Computed values

Formula & Symmetry & Functional & Result \\
\hline
tetragonal LaY(AsO$_4$)$_2$ & No. 82 & r²SCAN & second-order elastic constant C$_{11}$ 240 GPa; second-order elastic constant C$_{12}$ 125 GPa; second-order elastic constant C$_{13}$ 99.7 GPa; second-order elastic constant C$_{33}$ 202 GPa; second-order elastic constant C$_{44}$ 58.2 GPa; second-order elastic constant C$_{66}$ 79.6 GPa \\
ZrPtAl & P-62m & r²SCAN & Zr 4d orbital occupancy per atom 3.0; mean energy of the filled zirconium 4d states measured from the Fermi level -2.45 eV; Pt 5d orbital occupancy per atom 8.9; mean energy of the filled platinum 5d states measured from the Fermi level -4.21 eV; Al 3p orbital occupancy per atom 2.4; mean energy of the filled aluminum 3p states measured from the Fermi level -3.24 eV \\
monoclinic CrTi$_2$Te$_4$ & No. 12 & r²SCAN & density of states at the Fermi energy including spin-orbit interaction 0.26 per eV per atom \\
tetragonal Zr$_3$Ni$_4$Bi$_4$ & No. 121 & r²SCAN & hydrostatic pressure coefficient of the energy gap 12.7 meV/GPa; computed band-gap deformation potential dE_g/d ln V -1.32 eV; computed direct-gap volume deformation potential a$_V$ -0.25 eV; bulk modulus under hydrostatic loading 104 GPa \\
triclinic RbMoH$_2$Cl$_8$ & No. 2 & r2SCAN+U+rVV10 & Curie point temperature 5.6 K; mean-field estimate of the ordering temperature 11 K; Weiss temperature θ$_W$ 11 K; magnon band width 11 meV; spin-wave exchange stiffness D 17 meV Å²; magnetic exchange stiffness (A$_{ex}$) 0.02 pJ/m \\
tetragonal Ca(PF$_6$)$_2$ & No. 115 & r2SCAN+rVV10 & electron effective mass in the ab plane 0.65 m_0; electron effective mass along c 0.68 m_0 \\
tetragonal Rb$_4$FeSbCl$_{12}$ & No. 123 & r2SCAN+U+rVV10 shifted to the HSE06 gap & index of refraction at 589 nm for light polarized perpendicular to the c-axis 1.98; refractive index for 589 nm light polarised parallel to the c-axis 2.04 \\
Y2OBr3 & C2/m & r2SCAN+rVV10 & m*$_{DOS}$,h 12 m_0; valence-band effective DOS at 300 K 1.1e+21 cm⁻³ \\